According to DFT-r2SCAN, delta1-MoN (+1.5% shear strain between [1-100] and [11-20]) has a minimum optical phonon frequency ω_min at the Γ point (imaginary modes negative) of 497.2 cm⁻¹.

At the DFT-PBEsol level, Mg2ZnO3 (Pmmm) shows a minimum optical phonon frequency ω_min at the Γ point (imaginary modes negative) of 122.5 cm⁻¹, a directionally averaged lattice thermal conductivity κL at 300 K of 15.28 W/(m K) and a directionally averaged lattice thermal conductivity at 300 K without isotope scattering of 15.63 W/(m K).

At the DFT-r2SCAN level, Fe2Co3Ge (P-3m1) (-3% uniaxial strain along [0001], other dimensions held) shows a minimum optical phonon frequency ω_min at the Γ point (imaginary modes negative) of 185.7 cm⁻¹.

At the DFT-r2SCAN level, NiCu2Sn2 (P-6m2) (+1.2% shear strain between [1-100] and [0001]) shows a minimum optical phonon frequency ω_min at the Γ point (imaginary modes negative) of 86.71 cm⁻¹.